PET-OMAD-S (machine-learned potential) run on K2NaBi (P63/mmc, no. 194) finished: lowest zone-center optical phonon frequency (negative if imaginary) = 31.39 cm⁻¹
DFT (PBEsol) run on Ca5Zn4Ga (P4/mmm, no. 123) finished: lowest zone-center optical phonon frequency (negative if imaginary) = 53.03 cm⁻¹
DFT (PBEsol) run on Mg5ZnGa6 (Immm) finished: lowest zone-center optical phonon frequency (negative if imaginary) = 45.92 cm⁻¹
MACE-MPA-0 (machine-learned potential) run on SrBiAs (Cmcm) finished: lowest zone-center optical phonon frequency (negative if imaginary) = 22.79 cm⁻¹